CoCa4O6 (11-20) in R-3c by r²SCAN (remark: on (11−20), C next to Ca, H to O) → CH4 dissociation barrier starting from the gas-phase molecule at the DFT level used 1.15 eV, CH4 dissociation barrier relative to the adsorbed molecule at the DFT level used 1.34 eV, CH4 dissociation TS energy (functional used in this trial) 1.15 eV